Calculated properties

Crystal & System & Method & Remark & log10 of the net rate per site in s⁻¹ at 150 °C, ignoring competing reactions & log10 of the net rate per site in s⁻¹ at 250 °C, ignoring competing reactions & log10 of the net rate per site in s⁻¹ at 350 °C, ignoring competing reactions \\
\hline
bare W(110) & reaction Ta(NtBu)(NMe2)3 → Ta(NtBu)(NMe2)2* + NMe2* (Ta(NtBu)(NMe2)3 = (tert-butylimido)tris(dimethylamido)tantalum) at a full inhibitor layer of aniline (bound by aniline → C6H6N* + ½ H2; 2.0 per nm²), less one molecule per cell,, 1.48 nm² cell, gas at 10 Pa & transition-state theory on r2SCAN+rVV10 & not checked against measurements; an unconfirmed saddle; the product can fall back, so it assumes a further step that takes 1 s; with estimated vibrations & -1.1 & -0.7 & -0.5 \\